Computed values

Task: estimate the PET-MAD-S 1.6 (machine-learned potential) result for NaLiNb2O4 (P-3m1, #164) (superlattice with a 1 + 1 repeat).
Answer: mean lattice thermal conductivity at 300 K 15.39 W/(m K), lattice thermal conductivity across the c axis at 300 K 20.69 W/(m K), lattice thermal conductivity along the c axis at 300 K 4.800 W/(m K) and mean lattice thermal conductivity at 300 K with a single isotope of each element 15.45 W/(m K)

Q: What does GGA-PBEsol give for NaC2S2 (C2/m, #12)?
A: The volume is 21.7 Å³ per atom.

In the lab, unstrained CuBC4N4 (P-43m) shows a density of 1.94 g/cm³ (experimental density, not X-ray).
Task: estimate the r²SCAN result for CuBC4N4 (P-43m, #215) (uniaxial strain ∥ [001]: -1.5%).
Answer: density 1.899 g/cm³, mean distance to the nearest neighbour 1.273 Å, shortest distance from B to its first shell of neighbours 1.583 Å, longest distance from B to its first shell of neighbours 1.583 Å and mean transverse strain 0.698 %

Q: What does vdW-DF3-opt1 give for B1 AlN (under biaxial strain of +1% in the (001) plane, other dimensions fixed)?
A: The energy relative to the unstrained cell is 3.023 meV/atom and the mean in-plane stress, positive in tension is 5.789 GPa.